Simulation summary

a Ge vacancy near the interface of SiO2 on Si0.5Ge0.5(001) strained to Si, 4.9 Å into the Si0.5Ge0.5 from interface 1, at a site bonded to 2 Ge + 2 Si by HSE06 (remark: one site in one model; the defect moves or rebonds away from this site; its rebonding leaves an atom further out short of a bond; not converged with the cell's size; this method missed its lab check) → defect transition level (-1/-2) above E_V of Si0.5Ge0.5 0.23 eV, E_CBM(Si0.5Ge0.5) − ε(-1/-2) 0.51 eV, (-1/-2) charge transition level above the a-SiO2 VBM 4.20 eV, E_c − E(-1/-2), amorphous SiO2 3.27 eV